compound	symmetry	theory	result	lab value
Te2Br	C2/m, monoclinic	r2SCAN+rVV10	magnetic moment 0.00 μB per atom	-
ordered K0.5Na0.5NiF3	Pmc2_1, orthorhombic	r2SCAN meta-GGA	formation energy -2.59 eV per atom	-
Li3PS4	I-42m, tetragonal	r2SCAN meta-GGA	density 1.91 g/cm³; cohesive energy 3.56 eV/atom	-
SrCO3	R32, rhombohedral	HSE06 hybrid DFT	calculated least direct gap 6.53 eV; density 3.37 g/cm³; energy above competing phases 38 meV/atom	SrCO3 (strontianite, Pnma): density 3.785 g/cm³ (X-ray density from cell)
MnNi4Al	Cmcm, orthorhombic	r2SCAN meta-GGA	largest atomic moment 3.48 μB; magnetisation 0.87 T; size of the spin polarisation at Fermi level 16 %; lead of parallel spins over the best other order 107 meV per magnetic atom	-
SrCaBi	I4/mmm, tetragonal	r2SCAN meta-GGA	volume 36.3 Å³ per atom	-
NiOsAl2	Fm-3m, cubic	r2SCAN meta-GGA	volume 12.7 Å³ per atom	-
AuTeI	P2_1/c, monoclinic	HSE06+D3	calculated band gap 1.22 eV	optical gap 0.9 eV (approximate value, spectral reflectance)